At the r²SCAN+rVV10 level, the (110) surface of GeTe2 (space group Ibam) shows a surface formation energy of 0.2 J m-2.